Calculated properties

Formula  Theory  Remark  Result
Nb<sub>3</sub>Te(100) [Pm-3n] on a ZrO<sub>2</sub>(100) [Pca2<sub>1</sub>] substrate, coincidence cell 2  r2SCAN+rVV10  this method failed a lab check: work of separation  work of separation (WoS) 2.36 J/m²
W<sub>5</sub>Si<sub>3</sub>(100) [I4/mcm] on a CaO(100) [Fm-3m] substrate  r2SCAN+rVV10  this method failed a lab check: work of separation  work of separation (WoS) 2.00 J/m²
TiPtGe(110) [F-43m] on a Sr<sub>2</sub>SnS<sub>4</sub>(010) [Ama2] substrate, coincidence cell 2  r2SCAN+rVV10  -  work of separation (WoS) 1.44 J/m²; shortest film–substrate distance 2.33 Å; interface dipole potential 1.18 eV
Ta<sub>2</sub>O<sub>5</sub>(110) [C2/c] on a MoO<sub>3</sub>(100) [Pnma] substrate  r2SCAN+rVV10  -  work of separation (WoS) 0.378 J/m²; shortest film–substrate distance 2.24 Å; interface dipole potential 0.301 eV
TiO<sub>2</sub>(101) [I4<sub>1</sub>/amd] on a BP(110) [F-43m] substrate  r2SCAN+rVV10  -  work of separation (WoS) 0.881 J/m²; shortest film–substrate distance 1.47 Å; interface dipole potential -0.412 eV
Mo<sub>2</sub>C(111) [Pbcn] on a W(110) [Im-3m] substrate  r2SCAN+rVV10  -  work of separation (WoS) 4.99 J/m²; shortest film–substrate distance 2.22 Å; work function difference (film minus the substrate) -0.859 eV
SrNb<sub>4</sub>O<sub>6</sub>(001) [P4/mmm] on a Cu(100) [Fm-3m] substrate  r2SCAN+rVV10  -  work of separation (WoS) 1.44 J/m²; shortest film–substrate distance 3.05 Å; work function difference (film minus the substrate) -2.17 eV
Li<sub>3</sub>P(10-10) [P6<sub>3</sub>/mmc] on a CdSe(111)A [F-43m] substrate  r2SCAN+rVV10  -  work of separation (WoS) 1.01 J/m²; shortest film–substrate distance 2.45 Å; interface dipole potential -1.45 eV
Ta(110)/rock salt-structured NaCl(001)  r2SCAN+rVV10  this method failed a lab check: a work of adhesion's change between two substrates  interfacial cleavage energy 0.380 J/m²; work of adhesion (capped at twice the metal surface energy) 0.381 J/m²; wetting angle 150 °
MgNb<sub>2</sub>O<sub>6</sub>(010) [Pbcn] on a ZnWO<sub>4</sub>(010) [P2/c] substrate  r2SCAN+rVV10  -  work of separation (WoS) 1.75 J/m²; shortest film–substrate distance 2.08 Å; interface dipole potential 0.487 eV
BeSiN<sub>2</sub>(010) [Pna2<sub>1</sub>] on a HfO<sub>2</sub>(110) [Fm-3m] substrate  r2SCAN+rVV10  -  work of separation (WoS) 2.22 J/m²; shortest film–substrate distance 1.60 Å; interface dipole potential 2.38 eV
Sn(110) [I4<sub>1</sub>/amd] on an Os(10-11) [P6<sub>3</sub>/mmc] substrate  r2SCAN+rVV10  -  work of separation (WoS) 3.58 J/m²; shortest film–substrate distance 2.63 Å; work function difference (film minus the substrate) -0.850 eV
SrSnO<sub>3</sub>(010) [Pnma] on a BN(100) [F-43m] substrate  r2SCAN+rVV10  -  work of separation (WoS) 2.81 J/m²; shortest film–substrate distance 1.37 Å; interface dipole potential -0.850 eV
I41/amd MoB(001) on P212121 BaSiO3(001)  r2SCAN+rVV10  this method failed a lab check: work of separation  work of separation (WoS) 0.749 J/m²
LiPd(10-11) [P-6m2] on an YFeO<sub>3</sub>(110) [Pnma] substrate  r2SCAN+rVV10  this method failed a lab check: work of separation  work of separation (WoS) 2.00 J/m²
In<sub>2</sub>Se<sub>3</sub>(10-10) [P6<sub>1</sub>] on a RbLaO<sub>2</sub>(0001) [R-3m] substrate  r2SCAN+rVV10  -  work of separation (WoS) 0.630 J/m²; shortest film–substrate distance 1.97 Å; interface dipole potential 3.17 eV